Relaxed structures from a DFT study of these cases:
- Sc in place of one Ir atom in the top plane of the stepped Ir(211) surface
- Sc in place of one Ir atom 0.7 Å below the stepped Ir(211) surface
- Sc in place of one Ir atom 2.2 Å below the stepped Ir(211) surface
- Sc in place of one Ir atom 4.6 Å below the stepped Ir(211) surface

They can include metastable forms, forms that only their symmetry keeps from distorting, and reference structures, such as a clean host or a free molecule. Many lattices were held, and may come from another functional. Learned potentials proposed many of the starting structures, and made any amorphous part.

A slab (55 Ir and 1 Sc atoms), relaxed in rev-vdW-DF2 with the first 16 atoms held:
56
Lattice="8.6346 0 0 -1.7269 8.4602 0 0 0 23.7" pbc="T T F"
Ir 4.317 1.762 5.5
Ir 6.044 3.878 5.5
Ir -0.864 5.993 5.5
Ir 0.864 8.108 5.5
Ir 6.908 1.41 6.288
Ir 0 3.525 6.288
Ir 1.727 5.64 6.288
Ir 3.454 7.755 6.288
Ir 0.864 1.058 7.076
Ir 2.59 3.173 7.076
Ir 4.317 5.288 7.076
Ir 6.044 7.403 7.076
Ir 3.454 0.705 7.865
Ir 5.181 2.82 7.865
Ir 6.908 4.935 7.865
Ir 0 7.05 7.865
Ir 6.059 0.333 8.625
Ir 7.789 2.45 8.628
Ir 0.884 4.568 8.628
Ir 2.612 6.687 8.625
Ir 1.738 2.106 9.433
Ir 3.467 4.219 9.429
Ir 5.189 6.338 9.437
Ir -1.714 8.45 9.43
Ir 4.327 1.754 10.207
Ir 6.048 3.87 10.195
Ir -0.856 5.99 10.195
Ir 0.874 8.099 10.207
Ir 6.919 1.407 10.963
Ir 0.007 3.518 10.987
Ir 1.732 5.628 10.963
Ir 3.459 7.75 10.992
Ir 0.865 1.051 11.795
Ir 2.597 3.171 11.795
Ir 4.316 5.289 11.792
Ir 6.041 7.402 11.793
Ir 5.176 2.822 12.538
Ir 6.923 4.922 12.514
Ir -0.003 7.053 12.538
Ir 3.461 0.698 12.567
Ir 7.783 2.449 13.302
Ir 0.883 4.574 13.302
Ir 6.053 0.318 13.387
Ir 2.625 6.695 13.387
Ir 1.74 2.103 14.213
Ir 3.454 4.252 14.202
Ir 5.205 6.324 14.164
Ir 6.885 8.453 14.202
Ir 6.024 3.887 14.846
Ir -0.878 6.01 14.845
Ir 4.304 1.764 14.854
Ir 0.858 8.119 14.854
Ir 6.883 1.537 15.578
Ir -0.066 3.578 15.573
Ir 1.596 5.638 15.577
Sc 3.546 7.678 15.844

A slab (55 Ir and 1 Sc atoms), relaxed in rev-vdW-DF2 with the first 16 atoms held:
56
Lattice="8.6346 0 0 -1.7269 8.4602 0 0 0 23.7" pbc="T T F"
Ir 4.317 1.762 5.5
Ir 6.044 3.878 5.5
Ir -0.864 5.993 5.5
Ir 0.864 8.108 5.5
Ir 6.908 1.41 6.288
Ir 0 3.525 6.288
Ir 1.727 5.64 6.288
Ir 3.454 7.755 6.288
Ir 0.864 1.058 7.076
Ir 2.59 3.173 7.076
Ir 4.317 5.288 7.076
Ir 6.044 7.403 7.076
Ir 3.454 0.705 7.865
Ir 5.181 2.82 7.865
Ir 6.908 4.935 7.865
Ir 0 7.05 7.865
Ir 6.06 0.34 8.628
Ir 7.791 2.447 8.623
Ir 0.886 4.564 8.628
Ir 2.614 6.682 8.623
Ir 1.742 2.102 9.431
Ir 3.47 4.218 9.431
Ir 5.189 6.339 9.425
Ir -1.719 8.453 9.425
Ir 4.323 1.758 10.219
Ir 6.058 3.875 10.188
Ir -0.862 5.991 10.204
Ir 0.868 8.095 10.188
Ir 6.908 1.402 10.984
Ir 0.002 3.52 10.979
Ir 1.732 5.639 10.979
Ir 3.462 7.757 10.984
Ir 0.866 1.051 11.784
Ir 2.604 3.161 11.803
Ir 4.324 5.287 11.784
Ir 6.055 7.394 11.779
Ir 6.9 4.934 12.525
Ir 0 7.058 12.525
Ir 3.464 0.722 12.597
Ir 5.166 2.807 12.597
Ir 7.763 2.441 13.333
Ir 0.887 4.563 13.321
Ir 2.615 6.711 13.332
Ir 6.062 0.338 13.351
Ir 1.712 2.115 14.145
Ir 3.451 4.245 14.145
Ir 5.214 6.317 14.169
Ir -1.692 8.433 14.169
Ir 6.115 3.895 14.867
Ir -0.858 5.988 14.876
Ir 0.861 8.035 14.867
Sc 4.234 1.83 15.249
Ir 6.866 1.44 15.596
Ir -0.025 3.571 15.587
Ir 1.677 5.655 15.587
Ir 3.417 7.79 15.596

A slab (55 Ir and 1 Sc atoms), relaxed in rev-vdW-DF2 with the first 16 atoms held:
56
Lattice="8.6346 0 0 -1.7269 8.4602 0 0 0 23.7" pbc="T T F"
Ir 4.317 1.762 5.5
Ir 6.044 3.878 5.5
Ir -0.864 5.993 5.5
Ir 0.864 8.108 5.5
Ir 6.908 1.41 6.288
Ir 0 3.525 6.288
Ir 1.727 5.64 6.288
Ir 3.454 7.755 6.288
Ir 0.864 1.058 7.076
Ir 2.59 3.173 7.076
Ir 4.317 5.288 7.076
Ir 6.044 7.403 7.076
Ir 3.454 0.705 7.865
Ir 5.181 2.82 7.865
Ir 6.908 4.935 7.865
Ir 0 7.05 7.865
Ir 6.063 0.337 8.63
Ir 7.795 2.456 8.603
Ir 0.883 4.567 8.63
Ir 2.607 6.676 8.603
Ir 1.737 2.102 9.438
Ir 3.469 4.222 9.438
Ir 5.196 6.337 9.434
Ir -1.716 8.446 9.434
Ir 4.336 1.747 10.217
Ir 6.051 3.869 10.208
Ir -0.837 5.972 10.192
Ir 0.873 8.103 10.208
Ir 6.928 1.415 10.973
Ir 0.011 3.517 10.986
Ir 1.737 5.631 10.986
Ir 3.453 7.735 10.973
Ir 0.832 1.049 11.793
Ir 2.597 3.167 11.796
Ir 4.319 5.32 11.793
Ir 6.057 7.391 11.802
Ir 3.44 0.71 12.548
Ir 5.173 2.833 12.548
Ir 6.903 4.939 12.54
Ir -0.005 7.054 12.541
Ir 7.805 2.458 13.344
Ir 0.892 4.559 13.335
Ir 2.606 6.666 13.345
Sc 6.049 0.348 13.371
Ir 1.743 2.091 14.196
Ir 3.48 4.219 14.196
Ir 5.205 6.295 14.225
Ir -1.673 8.446 14.225
Ir 4.323 1.758 14.903
Ir 6.057 3.832 14.874
Ir -0.861 5.99 14.85
Ir 0.91 8.103 14.874
Ir 6.878 1.441 15.596
Ir -0.038 3.576 15.582
Ir 1.669 5.667 15.582
Ir 3.417 7.778 15.596

A slab (55 Ir and 1 Sc atoms), relaxed in rev-vdW-DF2 with the first 16 atoms held:
56
Lattice="8.6346 0 0 -1.7269 8.4602 0 0 0 23.7" pbc="T T F"
Ir 4.317 1.762 5.5
Ir 6.044 3.878 5.5
Ir -0.864 5.993 5.5
Ir 0.864 8.108 5.5
Ir 6.908 1.41 6.288
Ir 0 3.525 6.288
Ir 1.727 5.64 6.288
Ir 3.454 7.755 6.288
Ir 0.864 1.058 7.076
Ir 2.59 3.173 7.076
Ir 4.317 5.288 7.076
Ir 6.044 7.403 7.076
Ir 3.454 0.705 7.865
Ir 5.181 2.82 7.865
Ir 6.908 4.935 7.865
Ir 0 7.05 7.865
Ir 6.061 0.337 8.623
Ir 7.79 2.455 8.623
Ir 0.881 4.568 8.63
Ir 2.608 6.683 8.63
Ir 1.731 2.134 9.437
Ir 3.468 4.219 9.431
Ir 5.163 6.337 9.437
Ir -1.718 8.453 9.442
Ir 4.32 1.756 10.211
Ir 6.051 3.876 10.211
Ir -0.871 5.989 10.208
Ir 0.865 8.116 10.208
Ir 6.913 1.405 10.996
Ir -0.009 3.497 10.99
Sc 1.725 5.642 10.996
Ir 3.479 7.77 10.99
Ir 0.87 1.052 11.808
Ir 2.597 3.163 11.81
Ir 4.329 5.283 11.81
Ir 6.051 7.397 11.808
Ir 5.176 2.824 12.546
Ir 3.454 0.676 12.557
Ir 6.937 4.941 12.557
Ir -0.01 7.058 12.564
Ir 6.072 0.33 13.345
Ir 7.799 2.445 13.345
Ir 0.89 4.563 13.365
Ir 2.615 6.675 13.364
Ir 1.745 2.101 14.215
Ir 3.46 4.225 14.205
Ir 5.198 6.331 14.216
Ir -1.724 8.457 14.245
Ir 4.317 1.765 14.865
Ir 6.042 3.877 14.865
Ir -0.858 5.989 14.893
Ir 0.868 8.103 14.893
Ir 6.845 1.461 15.604
Ir -0.086 3.545 15.609
Ir 1.667 5.689 15.605
Ir 3.417 7.835 15.609
